Simulation summary

| formula | space group | system | method | remark | result |
|---|---|---|---|---|---|
| TiRh3 | Pm-3m | - | GGA-PBEsol | - | lowest optical phonon at the zone centre (negative if imaginary) 173.3 cm⁻¹ |
| In2Ga2AlSb5 | I-4m2, tetragonal | - | r2SCAN meta-GGA | - | lowest optical phonon at the zone centre (negative if imaginary) 38.55 cm⁻¹ |
| SrAl2Te4 | I422 | -0.75% biaxial strain in the (001) plane | GGA-PBEsol | - | lowest optical phonon at the zone centre (negative if imaginary) 37.36 cm⁻¹; mean electronic relative permittivity 8.184; long-wavelength refractive index (mean over directions) 2.861 |
| MgIn2GeN4 | I-42m, tetragonal | ε_biax = -0.5% in the (100) plane | PET-OMAD-S (machine-learned potential) | - | lowest optical phonon at the zone centre (negative if imaginary) 132.3 cm⁻¹ |
| Zn8SeTe7 | P3m1, trigonal | ε_biax = -1% in the (10-10) plane | PET-OMAD-S (machine-learned potential) | - | lowest optical phonon at the zone centre (negative if imaginary) 20.27 cm⁻¹ |
| GaAl3N2Bi2 | Cmm2, orthorhombic | - | MACE-MPA-0 (machine-learned potential) | doubtful: it relaxed to a cell whose proportions differ from the given one's by over 8% | lowest optical phonon at the zone centre (negative if imaginary) -100.9 cm⁻¹ |
| HfPdIn2 | P4/mmm, tetragonal | - | GGA-PBEsol | - | lowest optical phonon at the zone centre (negative if imaginary) 83.36 cm⁻¹; resistivity from phonons at 300 K (in the basal plane) 14.23 μΩ cm; resistivity from phonons at 300 K (along c) 13.42 μΩ cm; electron-phonon coupling constant λ 0.271; electrons' mean free path at 300 K 11.10 nm |
| LaPtIn3 | I4mm, tetragonal | ε_biax = +2% in the (001) plane | HSE06 hybrid DFT | - | lowest optical phonon at the zone centre (negative if imaginary) 34.00 cm⁻¹ |
| indium antimonate | F-43m, cubic | - | vdW-DF2 | - | lowest optical phonon at the zone centre (negative if imaginary) -158.2 cm⁻¹ |
| HgHf2Ti | P4/mmm, tetragonal | - | HSE06 hybrid DFT | - | lowest optical phonon at the zone centre (negative if imaginary) 72.14 cm⁻¹ |
| PO2 | Im-3, cubic | - | DFT-LDA | - | lowest optical phonon at the zone centre (negative if imaginary) 18.81 cm⁻¹ |
| MgZn2Se2Te | Imm2, orthorhombic | - | r2SCAN meta-GGA | - | lowest optical phonon at the zone centre (negative if imaginary) 57.93 cm⁻¹; mean lattice thermal conductivity at 300 K 10.05 W/(m K); mean lattice thermal conductivity at 300 K with a single isotope of each element 10.50 W/(m K) |
| L21 FeCo2Ge | - | +2.4% uniaxial deformation along [110] | r2SCAN meta-GGA | - | lowest optical phonon at the zone centre (negative if imaginary) 197.3 cm⁻¹ |
| Mg2CdZnS4 | Amm2, orthorhombic | - | PET-OMAD-S+D3(BJ) (machine-learned potential) | - | lowest optical phonon at the zone centre (negative if imaginary) 42.23 cm⁻¹; mean lattice thermal conductivity at 300 K 6.986 W/(m K); mean lattice thermal conductivity at 300 K with a single isotope of each element 7.188 W/(m K) |
| SnPb4Ge5 | R3m, rhombohedral | - | r2SCAN meta-GGA | - | lowest optical phonon at the zone centre (negative if imaginary) 24.18 cm⁻¹ |
| Mo6AgNi | Pm-3 | - | GGA-PBEsol | - | lowest optical phonon at the zone centre (negative if imaginary) 122.0 cm⁻¹; electron-phonon coupling constant λ 0.875; electrons' mean free path at 300 K 2.389 nm |